DFT results

Within r2SCAN+U, Ni$_{2}$CdO$_{3}$ (P-3m1) is found to have a ρ$_{calc}$ of 7.43 g/cm³ and a formation energy ΔE$_{cp}$ relative to the most competing phases of 57 meV atom⁻¹.
Mn$_{2}$CuF$_{6}$ (Cmmm) was studied in r2SCAN+U, where its ρ$_{calc}$ equals 3.61 g/cm³, its formation energy ΔE$_{cp}$ relative to the most competing phases equals 96 meV atom⁻¹ and its electronic density of states at the Fermi level N(E$_{F}$) equals 0.12 per eV per atom.
Tl2HgSnTe4 (C222) was studied in r2SCAN+rVV10, where its ρ$_{calc}$ equals 7.44 g/cm³ and its cohesive energy E$_{c}$ equals 2.60 eV/atom.
Si$_{2}$H$_{6}$Te (Pnn2) was studied in r2SCAN+D4, where its ρ$_{calc}$ equals 2.06 g/cm³ and its formation energy ΔE$_{cp}$ relative to the most competing phases equals 8 meV atom⁻¹.
wolframite-type MoMgO$_{4}$ (P2/c) was studied in r2SCAN+U, where its ρ$_{calc}$ equals 4.69 g/cm³ and its formation energy ΔE$_{cp}$ relative to the most competing phases equals -45 meV atom⁻¹.
Within r2SCAN+rVV10, BiPtAc (R3m) is found to have a ρ$_{calc}$ of 11.62 g/cm³, a cohesive energy E$_{c}$ of 5.23 eV/atom and an electronic density of states at the Fermi level N(E$_{F}$) of 0.019 per eV per atom.
LiFeS2 (Pna21) was studied in r2SCAN+rVV10, where its ρ$_{calc}$ equals 2.69 g/cm³ and its cohesive energy E$_{c}$ equals 4.11 eV/atom.
Fe2Ni2SiP (P21/m) (no spin) was studied in r2SCAN, where its ρ$_{calc}$ equals 7.53 g/cm³, its cohesive energy E$_{c}$ equals 4.65 eV/atom and its electronic density of states at the Fermi level N(E$_{F}$) equals 0.733 per eV per atom.
AlCuSr$_{2}$O$_{4}$ (P4/mmm) was studied in r2SCAN+rVV10, where its ρ$_{calc}$ equals 5.08 g/cm³ and its cohesive energy E$_{c}$ equals 5.61 eV/atom.
V$_{3}$Ra$_{2}$Rb$_{2}$F$_{12}$ (P-3m1) was studied in r2SCAN+rVV10, where its ρ$_{calc}$ equals 5.83 g/cm³, its formation energy ΔE$_{cp}$ relative to the most competing phases equals 24 meV atom⁻¹ and its cohesive energy E$_{c}$ equals 5.02 eV/atom.
LuRh2Sb (Fm-3m) was studied in r2SCAN, where its ρ$_{calc}$ equals 11.94 g/cm³, its formation energy ΔE$_{cp}$ relative to the most competing phases equals 33 meV atom⁻¹, its cohesive energy E$_{c}$ equals 5.22 eV/atom and its electronic density of states at the Fermi level N(E$_{F}$) equals 0.88 per eV per atom.
Within PBE, PdK$_{2}$O$_{3}$ (C2/m) is found to have a ρ$_{calc}$ of 4.41 g/cm³, a formation energy ΔE$_{cp}$ relative to the most competing phases of 114 meV atom⁻¹ and a cohesive energy E$_{c}$ of 3.35 eV/atom. In the lab, PdK2O3 (orthorhombic) shows a density of 3.6 g/cm³ (single crystal, X-ray density, X-ray diffraction).